DFT results

When Mn4Fe3Ni (P-4m2) is calculated with MEAM (force field), the cell volume per atom is 12.0 A^3/atom.
When triclinic GaB4As3PSb (P1) (under biaxial strain of +2% in the (100) plane, other dimensions fixed) is calculated with BLYP, the theoretical electronic band gap is 1.19 eV.
We ran Stillinger-Weber (force field) on CdHg3Te4 (I-42m) (-2% biaxial strain in the (100) plane) and found that its cell volume per atom is 33.2 A^3/atom.
When tetragonal Na2Cd2AsP (P-4m2) is calculated with PET-OMAD-S (machine-learned potential), the single-crystal elastic constant C44 is 23.53 GPa, the ν (Hill average) is 0.258, the isotropic aggregate VP is 4.099 km s⁻¹, the polycrystalline shear wave velocity is 2.342 km s⁻¹ and the Debye temperature ΘD from the average sound velocity is 275.7 K.